## alpha-Al, aluminum-vacancy-assisted migration of aluminum-site niobium, path: the lowest for long-range travel
DFT-PBEsol results
remark: this method missed its lab check
migration volume ΔVm = ∂Em/∂P: 0.6 Å3
strain derivative of the migration barrier for biaxial strain in the (111) plane (tensile positive), minimum over orientations: -17 meV/%
strain derivative of the migration barrier for biaxial strain in the (111) plane (tensile positive), maximum over orientations: 10 meV/%
minimum strain derivative of the migration barrier over orientations, uniaxial stress along [100] (tensile strain positive): -87 meV/%
maximum strain derivative of the migration barrier over orientations, uniaxial stress along [100] (tensile strain positive): 42 meV/%

## zinc-blende GeSi, gallium-for-silicon substitution, ordered model, q = -1
DFT-r2SCAN results
nearest-neighbor Ga–Ge distance (4 Ge atoms): 2.42 Å
k_stretch(Ga–Ge) for the 4 nearest Ge atoms: 7.0 eV/Å²

## bare rutile SnO2(110), reaction HfCl4 → HfCl3* + Cl* (dissociative adsorption), lateral cell area of 1.29 nm²
rev-vdW-DF2//r²SCAN+rVV10 results
remark: r2SCAN+rVV10 missed its lab check on barriers; sensitive to the slab's thickness; the saddle may be that of another motion
ΔE‡ (from the adsorbed state): 0.39 eV
apparent barrier referenced to separated reactants: -2.26 eV
reverse activation energy: 1.22 eV

## an interstitial N2 molecule in amorphous InGaZnO4 of low density (5.24 g/cm³), Fermi level at the conduction band minimum, against N2 gas
HISS results
remark: a learned potential made the glass; not checked against measurements; without dispersion
s.d. of the q = 0 defect formation energy (DFE) among sites next to voids: 0.12 eV

## first transition state in the aqueous oxidation of the Ge-Ge bond of GeH(GeH3)F-GeH3 (a cluster model of germanium) by H2O2, 3 further explicit waters, etchant at 1 mol/L, multistep oxidation; at this point: Ge-O forms and 2 H transfers
ωB97M-V/SMD//B3LYP-D4 results
Wiberg bond index (WBI) for the Ge-Ge bond to the departing group: 0.96
q_IAO(central Ge): 0.58 e
charge of the departing Ge atom in the intrinsic atomic orbital basis: 0.24 e
WBI of the forming Ge–O bond: 0.43

## ferroelectric t-KNbO3(001) (P4mm) between (001)-oriented silver plates with no voltage across them, 16 cation planes thick, ending in NbO2 below and KO above, fcc Ag strained to fit the film, abrupt single-domain model, polarized toward the top interface, reached by spontaneous reversal from the opposite polarity, planes counted from the interface that the polarization points away from
r²SCAN+rVV10 results
remark: not checked against measurements
avg. cation Bader charge, cation plane no. 7: 2.83 e
avg. cation Bader charge, cation plane no. 8: 0.83 e
avg. cation Bader charge, cation plane no. 9: 2.83 e
avg. cation Bader charge, cation plane no. 10: 0.83 e
avg. cation Bader charge, cation plane no. 11: 2.83 e
avg. cation Bader charge, cation plane no. 12: 0.83 e

## ScAl [Pm-3m, No. 221], F_i migration, HF/H2 atmosphere at 1 bar per gas, treated as a dilute solid solution with no compound precipitation
r²SCAN+rVV10 + harmonic transition-state theory on rescaled r²SCAN geometries and vibrations results
remark: not checked against measurements; beyond the dilute limit, so only a formal value
log₁₀[Φ/(atoms m⁻¹ s⁻¹)] at 100 °C: 9.4
log₁₀[Φ/(atoms m⁻¹ s⁻¹)] at 400 °C: 13.2
log₁₀[Φ/(atoms m⁻¹ s⁻¹)] at 800 °C: 15.1

## polar Pca2_1 HfO2(001) slab between the (110) faces of two tungsten electrodes shorted together, 6 cation planes thick, bcc W strained to fit the film, abrupt single-domain model, polarization counted from cubic fluorite, at the interface that the polarization points toward
r²SCAN+rVV10 results
remark: not checked against measurements
d(outermost film cations–first electrode plane): 2.55 Å
Δz_buckling (first electrode layer): 0.37 Å
Bader charge summed over the near half of the electrode, per interface area: -0.15 e/nm²
average net Bader charge of the outermost O in the film: -1.26 e
z(outermost O) − z(outermost cations) in the film (z pointing outward): 0.86 Å

## gaseous GeO(OH), name: hydroxooxogermanium
binary-encounter-Bethe (BEB) theory on Hartree-Fock orbitals with an ωB97M-V threshold results
remark: not checked against measurements; its ionization threshold is unsure
σ_ion (total, electron impact, 12 eV): 0.194 Å²
σ_ion (total, electron impact, 15 eV): 0.641 Å²
σ_ion (total, electron impact, 20 eV): 1.77 Å²
σ_ion (total, electron impact, 30 eV): 3.62 Å²
σ_ion (total, electron impact, 50 eV): 5.24 Å²
σ_ion (total, electron impact, 70 eV): 5.72 Å²

## cyclo[CH2CH2CH2CH2CHCH]/RuAl(100) adsorption system (Al-terminated surface)
optB88-vdW//rev-vdW-DF2 results
remark: the same calculation in rev-vdW-DF2 missed its lab check on binding energies
G_ads (harmonic), 10 Pa, 200 °C: 0.33 eV
G_ads (harmonic), 10 Pa, 300 °C: 0.60 eV
G_ads (harmonic), 10 Pa, 400 °C: 0.87 eV

## reaction Ta(N(CH3)2)(NH)* → Ta(N(CH3)2)N* + H* on N-terminated ε-TaN(10-11)
RPBE//rev-vdW-DF2 results
remark: this method puts whole depositions too far uphill
ΔEr (each adsorbed species calculated separately): -1.06 eV

## the aqueous reaction H3PO4 + Sn(OH)3(NHSn(OH)3) → Sn(OH)3(OP(O)(OH)2) + Sn(OH)3(NH2), undissociated molecules at 1 mol/L in pure water, no explicit solvent
DLPNO-CCSD(T)/CBS//B3LYP-D4 plus ωB97M-V/SMD solvation results
remark: checked against only a few measurements
free energy of reaction ΔGr (T = 25 °C): -19.3 kJ/mol